With r²SCAN+U, we obtain for VTiNa₂O₅ (space group Cmc2₁, #36) a calculated smallest valence-to-conduction band separation at the same k-point of 1.76 eV.
Calculations on VMg₂Y₃S₈ (space group R3̄m, #166) with DFT (r2SCAN) yield an electron effective mass of 3.20 m₀.
With r²SCAN+rVV10 shifted to the HSE06 gap, we obtain for Ge₂SeI₂ (space group R3̄m, #166) a calculated excess of the optical onset over the energy gap of 0.29 eV, an E_onset (direct absorption, α = 10/μm) of 2.06 eV, an optical absorption coefficient for vertical transitions at a wavelength of 589 nm of 14 per μm and an ideal solar cell efficiency for a 0.5 μm thick absorber with direct absorption only of 24.7 %.
Calculations on Na4PbSi2S6 (space group C2) with DFT (r2SCAN) yield an electron effective mass of 0.73 m₀.
With hybrid DFT (HSE06), we obtain for Rb4U3SnO12 (space group Im-3m) a calculated E_gap of 2.50 eV.
Calculations on CsH₂ICl₈ (space group P1̄, #2) with r²SCAN+rVV10 yield an electron effective mass of 1.70 m₀.
Calculations on RhZnY₂O₆ (space group P2₁/c, #14) with DFT (r2SCAN) yield an electron effective mass of 14.00 m₀.
Calculations on Al₂Ni₅Sc (space group I4/mmm, #139) with DFT (r2SCAN) yield a reflectivity at 450 nm of 52 %, a reflectivity at 550 nm of 59 %, a reflectivity at 633 nm of 58 % and a reflectivity at 650 nm of 58 %.